At the SevenNet-0 (machine-learned potential) level, the Cl$_{S}$ defect (site 1 of 3) in monoclinic LiBa$_2$AlS$_4$ in No. 11 (1/16 substitution) shows a substitution energy of -0.5 eV.
At the MACE-MPA-0 (machine-learned potential) level, orthorhombic WMoIrAg in No. 25 shows a lowest optical phonon at the zone centre (negative if imaginary) of 40.47 cm⁻¹.
According to r2SCAN, tetragonal HfTiO$_4$ (hafnium titanate) in No. 113 has a lattice constant a of 4.710 Å and a lattice constant c of 6.175 Å.
At the PBEsol level, Sr3PbBa2B2N6 in I4mm shows a mean electron mass of 0.91 electron masses.
At the r2SCAN level, the tetragonal Ni$_3$Sn(100) surface in No. 139 (t$_{film}$ = 5.6 Å) shows a density of states within about 0.2 eV of the Fermi level of 1.233 states/eV per atom.
At the r2SCAN level, the rhombohedral InGa$_2$B$_2$Sb$_5$(11$\bar{2}$0) surface in No. 160 (t$_{film}$ = 6.1 Å) shows a density of states within about 0.2 eV of the Fermi level of 0.119 states/eV per atom.
According to HSE06, the Pt$_{Au}$ defect in cubic BaAuGe in No. 198 (12.5% Pt-doped) has a density of states within about 0.4 eV of the Fermi level of 0.392 states/eV per atom.
At the PBEsol level, monoclinic Co$_3$Pt$_2$Ni$_4$ in No. 12 shows a lattice constant a of 7.997 Å, a lattice constant b of 3.582 Å, a lattice constant c of 7.648 Å, a density of 12.79 g/cm³, a mean distance to the nearest neighbour of 2.494 Å and a β of the conventional cell of 108.2 °.
According to r2SCAN, the (100) surface of Y4SiAs2Se in I-4m2 (14.3 Å film) has a work function of 3.9 eV.
According to HSE06, a (10$\bar{1}$0)-oriented slab of CdO (cadmium(II) oxide) (thickness ≈ 13 Å, S substituted for the outermost O) has an ionization potential of 6.0 eV.
At the SevenNet-0 (machine-learned potential) level, the C54 titanium digermanide(010) surface in No. 70 (t$_{film}$ = 4.3 Å) shows a surface energy of 0.9 J/m².
According to SevenNet-0 (machine-learned potential), rhombohedral Ag$_5$Sn in No. 155 has a shear modulus (Hill average) of 14.70 GPa, a Young's modulus (Hill average) of 41.46 GPa, an elastic constant C11 of 95.64 GPa, an elastic constant C12 of 67.84 GPa, an elastic constant C13 of 65.91 GPa and an elastic constant C33 of 100.6 GPa.